Calculated properties

compound  case  theory  remark  min. N-Si bond distance [Å]  length of the longest nitrogen–silicon bond [Å]  N(surface)-Ni(adsorbate) bond distance [Å]
NH2- and NH-covered beta-phase Si3N4(0001) (6.0 and 6.0 per nm², respectively)  surface N atom (bonded to 2 Si, and to Ni of the adsorbate; 1.5 Å below the adsorbate-free surface's top heavy atom) beside the adsorbed product of the step N-H* + NiCp2 → N-Ni(C5H5)* + CpH, areal coverage of 0.67 per square nanometer  r2SCAN+rVV10  the product may have lower forms  1.67  1.68  1.92